CdSnBi2 (space group Fm-3m), at 6 GPa by HSE06 -> average DOS within approximately ±0.2 eV of the Fermi level 0.494 states/eV per atom, average band velocity magnitude at E_F 10.05 10⁵ m/s
Sc4AlSiNO8 (space group P21/c, #14) by r2SCAN -> static dielectric constant 18